DFT results

According to DFT-r2SCAN, AlOZr2 (space group P63/mmc, #194) has an average volume per atom of 16.0 Å³ per atom.
According to rVV10, C9H7P3 (space group P-1, #2) (-1% biaxial strain in the (001) plane) has a direction-averaged hole mass mh (harmonic mean) of 1.787 m₀, a ΔE vs. the undeformed cell of 0.166 meV/atom and an average of the two in-plane principal stresses (tension taken as positive) of -0.213 GPa.
At the SevenNet-0 (machine-learned potential) level, PtIrNi (space group P3m1) shows a heat of formation of 0.07 eV per atom.
At the r²SCAN+D4 level, MgCd3Te4 (space group Pmm2) (remark: doubtful: it includes the strain energy of another functional's geometry) shows an energy relative to the I-42m ordering of -0.220 meV/atom.
According to r²SCAN+D3(BJ), As2BGa2P (space group Imm2, #44) (+2% biaxial strain in the (001) plane) has a CBM effective mass of 0.30 m₀.
At the PET-OMat-S (machine-learned potential) level, AlAu5 (space group P4/mmm, #123) (remark: doubtful: it relaxed to a cell whose proportions differ from the given one's by over 8%) shows an average volume per atom of 17.6 Å³ per atom.
According to AM05, ordered InP0.5Sb0.5 (space group P3m1, #156) (remark: doubtful: it includes the strain energy of another functional's geometry) has a heat of formation of -0.09 eV per atom.
At the DFT-PBEsol level, Mo8Sn (space group I4/mmm, #139) shows a density of 10.21 g/cm3, an average nearest-neighbor distance of 2.648 Å, a lattice parameter a of 8.065 Å, a unit-cell edge length c of 4.431 Å and a ⟨d⟩ from the Mo site to its 12 NNs of 2.842 Å.